Simulation summary

| Formula | Symmetry | Method | Volume [Å³/atom] |
|---|---|---|---|
| In3BAs4 | Pm | PET-OMat-S (machine-learned potential) | 25 |
| PbZnS2 | R-3m, no. 166 | PBE | 21 |